Computed values

| formula | symmetry | method | largest atomic moment [μB] | magnetisation [T] | lead of parallel spins over the best other order [meV per magnetic atom] |
|---|---|---|---|---|---|
| Ag16Cd7CrO32Si8 | C2 | r²SCAN | 2.86 | 0.00 | -1 |